DFT results

DFT-r2SCAN run on Mn2CoRu3Sn2 (Fmmm) finished: average nearest-neighbor distance around Ru (CN = 14) = 2.854 Å
DFT-r2SCAN run on W2Mo4Co3Ru (Amm2) finished: average nearest-neighbor distance around Ru (CN = 14) = 2.788 Å